fluorinated (10-10)-oriented wurtzite ZnO, fluorine areal density 11.9×10¹⁴ cm⁻², reaction Zn* + DME(g) → Zn(DME)* (DME = 1,2-dimethoxyethane) at a top Zn atom (originally bonded to 4 F and 1 O), 1.34 nm² cell | HSE06-D3(BJ)//r²SCAN+rVV10 (remark: not checked against measurements; the surface is metastable, as it has a lower form) | ΔE of ligand uptake: -1.19 eV
clean α-Al2O3(0001) surface, reaction AlCl3* + pyridine(g) → AlCl3(py)* (py = pyridine) at a top Al atom (originally bonded to 3 O), 1.37 nm² cell | HSE06-D3(BJ)//r²SCAN+rVV10 (remark: not checked against measurements; a state may be metastable) | ΔE of ligand uptake: 1.40 eV
amorphous HfO2 with 6.7 F/nm², reaction Hf(CH3)3* + F* + CH4(g) → Hf(CH3)4* + HF(g) at a top Hf atom (originally bonded to 5 F and 1 O), 1.19 nm² cell | HSE06-D3(BJ)//r²SCAN+rVV10 (remark: not checked against measurements; a state may be metastable; one patch of a glass that a learned potential made; the surface is metastable, as it has a lower form) | ΔE of ligand uptake: 3.13 eV
pristine anatase TiO2(101), reaction Ti(HCOO)3* + HCOOH(g) → Ti(HCOO)4* + H* (on O) at a top Ti atom (originally bonded to 5 O), 1.55 nm² cell | RPBE//r²SCAN+rVV10 (remark: not checked against measurements; a state may be metastable; the last uptake includes an O atom's return to its site) | ΔE of ligand uptake: -0.78 eV
(10-14) facet of NiCl2, reaction Ni* + CH3CN(g) → Ni(CH3CN)* at a top Ni atom (originally bonded to 5 Cl), 1.44 nm² cell | r²SCAN+rVV10 (remark: not checked against measurements) | ΔE of ligand uptake: -0.91 eV
AlN(0001), with three F for every four top Al atoms, reaction Al* + F* + SiCl4(g) → AlCl* + SiFCl3(g) at a top Al atom (originally bonded to 3 N and 3 F), 1.33 nm² cell | RPBE//r²SCAN+rVV10 (remark: not checked against measurements; the polar slab has an unscreened field) | ΔE of ligand uptake: -0.34 eV
amorphous-state AlF3, reaction AlCl2* + F* + SiCl4(g) → AlCl3* + SiFCl3(g) at a top Al atom (originally bonded to 5 F), 1.39 nm² cell | RPBE//r²SCAN+rVV10 (remark: not checked against measurements; a state may be metastable; one site of one small amorphous model) | ΔE of ligand uptake: 0.52 eV
(100) facet of HfF4, reaction Hf(SCH3)2* + F* + CH3SH(g) → Hf(SCH3)3* + HF(g) at a top Hf atom (originally bonded to 6 F), 1.52 nm² cell | rev-vdW-DF2//r²SCAN+rVV10 (remark: not checked against measurements; a state may be metastable) | ΔE of ligand uptake: 0.89 eV
β-ZrF4(100) surface, reaction Zr(CH3)2* + F* + Al(CH3)3(g) → Zr(CH3)3* + AlF(CH3)2(g) at a top Zr atom (originally bonded to 6 F), 1.54 nm² cell | RPBE//r²SCAN+rVV10 (remark: not checked against measurements) | ΔE of ligand uptake: 1.15 eV
fluorinated monoclinic ZrO2(-111), with 18.0 F per nm², reaction ZrH2* + F* + SiH4(g) → ZrH3* + SiH3F(g) at a top Zr atom (originally bonded to already come out onto the surface, 6.4 Å from its site, and has 6 F), in a rebuilt form of the surface, 1.33 nm² cell | RPBE//r²SCAN+rVV10 (remark: not checked against measurements; includes a rearrangement of the surface; the surface has many rebuilt forms, and lower ones may exist; the surface is metastable, as it has a lower form) | ΔE of ligand uptake: 0.37 eV
clean α-Fe2O3(01-12) surface, reaction Fe* + Hacac(g) → Fe(acac)* + H* (on O) at a top Fe atom (originally bonded to 5 O), 1.35 nm² cell | HSE06-D3(BJ)//r²SCAN+rVV10 (remark: not checked against measurements) | ΔE of ligand uptake: -2.11 eV
fluorinated β-Ga2O3(010), with 11.6 F per nm², reaction Ga* + F* + H2(g) → GaH* + HF(g) at a top Ga atom (originally bonded to 3 F and 2 O), 1.37 nm² cell | r²SCAN+rVV10 (remark: not checked against measurements; a state may be metastable; the surface is metastable, as it has a lower form) | ΔE of ligand uptake: 0.90 eV